{"compound": "dolomite CaMgC2O6", "space_group": "R-3", "system": "-3.6% biaxial strain in the (0001) plane, other dimensions held", "method": "GGA-PBEsol", "energy relative to the unstrained cell [meV/atom]": 27.60, "mean in-plane stress, positive in tension [GPa]": -11.94}
{"compound": "LuTaO4", "space_group": "P-4m2", "method": "DFT-LDA", "hole mass (harmonic mean over directions) [m_e]": 1.275}
{"compound": "trigonal GeBi4Te7", "space_group": "P-3m1", "system": "+2.25% [1-100]/[0001] shear strain", "observed": "unstrained GeBi4Te7 (P-3m1): band gap 0.21 eV (electrical resistivity)", "method": "PBE0", "calculated band gap [eV]": 1.29}
{"compound": "orthorhombic Ga4PAs3", "space_group": "Amm2", "method": "GFN1-xTB (tight binding)", "volume [Å³/atom]": 23.6}
{"compound": "monoclinic YGaAlN3", "space_group": "Cm", "method": "PET-MAD-S 1.6+D3(BJ) (machine-learned potential)", "volume [Å³/atom]": 12.7}
{"compound": "NiSi2", "space_group": "Fm-3m", "system": "+2.4% biaxial strain in the (001) plane, other dimensions held", "method": "MACE-MPA-0 (machine-learned potential)", "lowest optical phonon at the zone centre (negative if imaginary) [cm⁻¹]": 235.0}
{"compound": "monoclinic Cr3MoAs4", "space_group": "P2/m", "method": "GGA-PBEsol", "density [g/cm³]": 7.316, "mean distance to the nearest neighbour [Å]": 2.473, "lattice constant a [Å]": 5.692, "lattice constant b [Å]": 3.556, "lattice constant c [Å]": 6.187, "β of the conventional cell [°]": 90.02}
{"compound": "chalcopyrite CuAlS2", "space_group": "I-42d", "observed": "band gap 3.58 eV (single crystal, A exciton series limit, low temperature, exciton reflectivity)", "method": "HSE06 hybrid DFT", "calculated band gap [eV]": 2.67}